1. (100)-oriented Si0.5Ge0.5 with a bare surface (tilted dimers, p(2×2) superstructure), C atom (in C2H5; bonded to 3 H and C) of reacted AlEt3 (split into C4H10Al (on Ge) and C2H5 (on Si)), coverage 0.82 per nm²: r²SCAN+rVV10 (remark: one random arrangement of the alloy; other products may be lower) C-H bond distance 1.09 angstrom, r(C-C) 1.53 angstrom, perpendicular height above the outermost heavy atom of the adsorbate-free substrate 1.5 angstrom
2. Hf(OtBu)4 adsorbed on amorphous Al2O3 with 7.2 OH per nm², coverage 0.45 per nm², intact: RPBE-D3//r²SCAN+rVV10 (remark: not checked against measurements; partly dissociated, with a bond stretched by over 18%; one small patch, and a learned potential made the glass; the surface is metastable, as it has a lower form; a bond of the surface opens) adsorption energy, negative when adsorption is favourable -1.65 eV
3. NiSi2 growth by thermal ALD on the silicon-terminated (111) surface of NiSi2 with Ni(C3H5)(C5H5) as the first precursor and SiH3N(CH3)2 as the second, doses: 10 Pa for 2 s then 100 Pa for 10 s, with 5 s purges: a mean-field microkinetic model on optB88-vdW//rev-vdW-DF2 (worse than guessing on published processes) (remark: this model missed its lab check; growth from the precursor alone may be false; the model has no sink for the precursor's carbon, so any that stays limits growth; no sign that the precursor is stable) upper bound of the ALD temperature window, 50–400 °C scan 400 °C
4. gas-phase dissociative ionization e⁻ + Ir(C5Me5)(C2H4)2 → Ir(C2H4)2 + C5Me5⁺ + 2 e⁻: r²SCAN-D4//ωB97X-D3(BJ) (remark: not checked against measurements) reaction threshold energy from thermochemistry at 0 K 10.23 eV